First-principles data

- wurtzite aluminum nitride, Zn at the Al position neighboring Zr at the Al position, charge +1, spin 1/2, about Cs symmetry, nucleus: N with 3 Al at 1.85 to 1.88 Å and 1 Zn at 1.96 Å, 3.3 Å from the atom with the most spin, mean of 2 alike: DD-PBE0 on HSE06 geometries isotropic ¹⁴N hyperfine coupling a 2.16 MHz, axial ¹⁴N hyperfine coupling b (A∥ = a + 2b) 3.02 MHz, quadrupole coupling eQVzz/h of ¹⁴N 1.06 MHz, net spin on the atom (in its Voronoi cell) 0.056 electrons